{"compound": "TiAgIr2", "space_group": "P4/mmm", "method": "r²SCAN", "bulk modulus K [GPa]": 244}
{"compound": "Li4Zn4PN3", "space_group": "P-43m", "method": "PET-OMAD-S (machine-learned potential)", "bulk modulus K [GPa]": 101}